First-principles data

[optB88-vdW//rev-vdW-DF2] Ni(tmeda)Cl2 adsorbed on Ni/Si-terminated NiSi(111) precovered with 5.2 CH3 per nm², 1.54 nm² cell, tmeda: tetramethylethylenediamine (remark: the same calculation in rev-vdW-DF2 missed its lab check on clean surfaces): energy of adsorption (negative = exothermic) = -0.82 eV
[DD-PBE0 on HSE06 geometries] alpha-quartz SiO2 (P3221), Mg on Si's site next to S on O's site, charge +1, spin 1/2, about C1 symmetry, nucleus: Mg with 4 O at 1.84 to 2.16 Å, part of the defect, 3.45 Å from the atom with the most spin (remark: this charge is never the stable one; the isotropic part lacks core polarization): isotropic hyperfine constant a(²⁵Mg) = 0.68 MHz, ²⁵Mg axial hyperfine parameter b (A∥ = a + 2b) = -0.12 MHz
[LAK ΔSCF on r2SCAN geometries] junction of amorphous HfO₂ and amorphous SiO₂ between TiN(001) slabs with its oxygen content raised by 1.7 atoms per square nanometer, N atom (bonded to 6 Ti at 2.09 to 2.13 Å; 3.5 Å from the defect's centre; 2.1 Å into the electrode from the electrode's outer plane against the amorphous HfO2) at interstitial H (3.2 Å into the electrode from the electrode's outer plane against the amorphous HfO2) in a stack (remark: atoms' shifts narrowly missed their lab check; one small model of the interface; the stack has a lower, rebuilt form): N 1s BE shift vs. the same atom without the defect = -0.07 eV
[HISS] Si dangling-bond defect (nearest neighbors: two O, one Si) near the Si₀.₇₅Ge₀.₂₅(110)/SiO₂ interface with the Si₀.₇₅Ge₀.₂₅ epitaxially strained to Si, 1.4 Å into the amorphous SiO2 from interface 1, total charge 0, reaction: Si-H + HCl → Si-Cl + H2 (remark: one path at one site in one model; not checked against measurements): E_TS − E_IS = 1.47 eV
[hybrid DFT (HSE06)] zinc-blende BN, pair made of the H interstitial and C incorporated on the B sublattice, charge -1, spin 1/2, about Cs symmetry, nucleus: C with 1 H at 1.03 Å and 2 N at 1.44 Å, part of the defect and with the most spin (remark: this charge is never the stable one): isotropic ¹³C hyperfine coupling constant = 565 MHz, axial component b of the carbon-13 hyperfine tensor (A∥ = a + 2b) = 43.5 MHz, net unpaired spin inside the atomic Voronoi polyhedron = 0.452 electrons, local s-channel spin population (PAW-sphere projection) = 0.080 electrons, p contribution to the site's PAW-sphere spin magnetisation = 0.247 electrons
[RPBE on rescaled rev-vdW-DF2 geometries] Br_Si defect 0.5 Å beneath the Si/Ti-terminated (131) surface of C54 TiSi₂, axis convention a < b < c, Br relaxes away from the substitutional site (remark: the same calculation in rev-vdW-DF2 missed its lab check on pure metals; metastable, as the impurity lies lower away from the site): energy to replace one silicon atom with bromine, referred to gaseous HBr less half a molecule of H₂ and to solid silicon = 0.43 eV, energy of the impurity at this site relative to the same kind of site 4.6 Å deep (negative means more stable here) = -1.97 eV
[r2SCAN-D4//ωB97X-D3(BJ)] oxidative addition IrH(PF₃)₃(g) + H₂O(g) → IrH₂(OH)(PF₃)₃(g) (remark: the same calculation in ωB97M-V missed its lab check on activation energies): activation enthalpy ΔH‡ at 298 K for the singlet pathway from isolated reactants = 78.8 kJ mol⁻¹
[DD-PBE0 on HSE06 geometries] wurtzite GaN (P63mc), Mn on Ga's site next to P on N's site, charge +1, spin 3/2, about Cs symmetry, nucleus: Mn with 3 N at 1.88 to 1.89 Å and 1 P at 2.21 Å, part of the defect and with the most spin (remark: transition-metal guests' couplings missed their lab check; the orbital term is left out, and may be large): ⁵⁵Mn isotropic hyperfine coupling constant = -70.4 MHz, dipolar part T of the ⁵⁵Mn hyperfine interaction (A∥ = a_iso + 2T) = -8.91 MHz
[r2SCAN with semicore states] a-InGaO (In:Ga = 2:1), O atom (bonded to 2 In and 2 Ga at 1.87 to 2.42 Å), melt-quench model no. 5, without defects (remark: such values missed their lab check; a learned potential made the glass): electric quadrupole coupling constant C_Q of the O-17 nucleus = 2.43 MHz
[RPBE//rev-vdW-DF2] the reaction CH3CH2OH* → CH3CH2O* + H* on Ru(0001) precovered with 1.9 (MeCp) per nm², 1.59 nm² cell (remark: the reactant is unbound in this method, so this means little): activation energy from the adsorbed reactant = 0.67 eV
[DFT (r2SCAN)] V_Ge near the interface of SiO₂ on a strain-relaxed Si₀.₂₅Ge₀.₇₅(001) substrate, at a depth of 4.7 Å in the Si₀.₂₅Ge₀.₇₅ from interface 2, with 3 Ge + 1 Si as nearest neighbors (remark: one site in one model; a nearby site is lower; a lower state of another sort isn't counted; includes a wider rearrangement of the stack; the carrier is trapped on other atoms nearby; not converged with the cell's size; the same calculation in HSE06 missed its lab check): effective electron correlation energy, U_eff, of the defect in charge state 0 = 0.43 eV
[hybrid DFT (HSE06)] beta-Si3N4 (P63/m), Rh on Si's site, charge 0, spin 1/2, about Cs symmetry, nucleus: N with 2 Si at 1.73 Å and 1 Rh at 2.00 Å, 2.0 Å from the atom with the most spin: ¹⁴N principal hyperfine coupling constant (smallest in magnitude) = -2.09 MHz, intermediate-magnitude principal value of the ¹⁴N hyperfine tensor = -3.22 MHz, ¹⁴N HFC tensor principal value of greatest magnitude = 7.89 MHz, core polarisation term of the ¹⁴N isotropic HFCC = -2.80 MHz